K2SO4(010) on CrSBr(001) by r2SCAN+rVV10 with HSE06 band edges => valence band offset of K2SO4 with respect to CrSBr -0.62 eV, conduction band offset of K2SO4 with respect to CrSBr 5.23 eV